| Formula | Space group | Theory | Remark | E$_f$ [eV atom⁻¹] |
|---|---|---|---|---|
| HgHfN2 | P3m1 | r2SCAN+D3(BJ)-ATM | - | -0.68 |
| Sc$_2$BiSbTe$_6$ | #8 | DFT-LDA | doubtful: it includes the strain energy of another functional's geometry | -0.67 |
| Ba$_3$ZnSe$_4$ | #167 | r2SCAN meta-GGA | - | -1.97 |
| V6NiGa | Pm-3 | SevenNet-0 (machine-learned potential) | - | -0.17 |
| FeTi2Ga2 | P4/mbm | DFT-LDA | doubtful: it includes the strain energy of another functional's geometry | -0.37 |
| Cr5Mo4Fe | P4/mmm | SevenNet-l3i5 (machine-learned potential) | - | 0.05 |
| BaAg$_2$Si | #194 | GGA-PBEsol | - | -0.20 |
| AlAuF$_6$ | #148 | SevenNet-l3i5 (machine-learned potential) | - | -2.20 |
| HfSn2S6 | C2/m | r2SCAN+D3(BJ) | - | -0.98 |
| Mg3SSe2 | P3m1 | DFT-LDA | doubtful: it includes the strain energy of another functional's geometry | -1.35 |
| Nb$_3$Co$_4$Ge$_4$ | #71 | N12 | doubtful: it includes the strain energy of another functional's geometry | -0.58 |
| Ag$_8$Sn | #139 | SOGGA11 | - | -0.04 |
| NbCrMo$_2$C$_2$N$_2$ | #164 | MACE-MPA-0 (machine-learned potential) | - | -0.29 |
| Cs$_2$CdPb | #63 | PET-MAD-S 1.6 (machine-learned potential) | - | -0.29 |
| BaZnBiSb | #139 | r2SCAN-L | doubtful: it includes the strain energy of another functional's geometry | -0.67 |
| SnPbSe$_2$ | #123 | PET-OMAD-S (machine-learned potential) | - | -0.48 |
| VGe | #198 | r2SCAN meta-GGA | - | -0.26 |
| TiNi5As | P4/mmm | HSE06 hybrid DFT | doubtful: it includes the strain energy of another functional's geometry | -0.36 |
| Fe3MnNi12 | P4/mmm | PET-OMat-S (machine-learned potential) | - | -0.10 |
| PbZnTe$_2$ | #123 | BEEF-vdW | - | 0.00 |
| Zr₂Hf₄TaMoGe₄ | I4mm | r2SCAN meta-GGA | - | -0.36 |
| Zr$_3$SSe$_3$Te$_2$ | #156 | HSE06+D3(BJ) | doubtful: it includes the strain energy of another functional's geometry | -1.40 |
| CdSc$_4$Sb$_4$Se | #160 | r2SCAN meta-GGA | - | -0.68 |
| PdCu2In2 | R-3m | GAM | - | -0.22 |
| ScRh$_2$Ga$_4$ | #166 | r2SCAN meta-GGA | - | -0.70 |
| CaCuO$_2$ | #59 | MS0 | doubtful: it includes the strain energy of another functional's geometry | -1.71 |
| Sr2CuP2O8 | C2/m | GGA-PBEsol | - | -2.54 |
| Mg$_2$Au$_2$AsSb | #156 | MACE-MPA-0 (machine-learned potential) | - | -0.32 |
| Li2LaRh | Cmcm | PET-MAD-S 1.6 (machine-learned potential) | - | -0.32 |
| Ti$_3$VWN$_5$ | #160 | r2SCAN meta-GGA | - | -1.41 |
| MgAlNO | Pmc21 | GGA-PBEsol | - | -2.04 |
| PtPd$_3$P | #12 | optB86b-vdW | - | -0.36 |